When a Ta dopant on a Ga site (Ta$_\text{Ga}$) in zinc-blende GaP in #216 (minimum-energy configuration at every charge state) is calculated with DFT-HSE06 (remark: not checked against measurements), the E(+/0) - E$_{VBM}$ is 0.81 eV, the ∂(ε(+1/0) − E$_{VBM}$)/∂P is -8 meV/GPa and the pressure coefficient of the (+1/0) transition level relative to the conduction band, as depth below the CBM is -12 meV/GPa. We ran DFT-HSE06 on an Au interstitial defect (Au$_\text{i}$) in zircon-type HfSiO$_{4}$ (remark: a lower state may be missing; spin-orbit coupling matters here, and is left out; the carriers may be the host's own; less sure for a partly filled d or f shell; the host's gap may be too narrow; this method missed its lab check) and found that its E(3+/2+) - E$_{VBM}$ is 1.10 eV, its E$_{CBM}$ - E(3+/2+) is 6.14 eV, its E(2+/+) - E$_{VBM}$ is 1.65 eV, its E$_{CBM}$ - E(2+/+) is 5.59 eV, its E(+/-) - E$_{VBM}$ is 4.52 eV and its E$_{CBM}$ - E(+/-) is 2.73 eV. We ran DFT-HSE06 on a vacant Mg site (Va$_\text{Mg}$) in rock-salt MgO (N↑ − N↓ equivalent to 4 μB at q = +2 and 3 μB at q = +1) (remark: the spin is unsure) and found that its E(2+/+) - E$_{VBM}$ is 0.04 eV and its E$_{CBM}$ - E(2+/+) is 6.50 eV. When the Ga-Mg pair (Ga$_\text{Si}$–Mg$_\text{Si}$) in 4H-SiC (minimum-energy configuration at every charge state) is calculated with DFT-r2SCAN (remark: the spin is unsure; the pair may not be bound; its two charges lie on unlike sites or axes; not checked against measurements), the E(-/2-) - E$_{VBM}$ is 0.96 eV, the ∂(ε(-1/-2) − E$_{VBM}$)/∂P is 4 meV/GPa and the pressure coefficient of the (-1/-2) transition level relative to the conduction band, as depth below the CBM is -1 meV/GPa.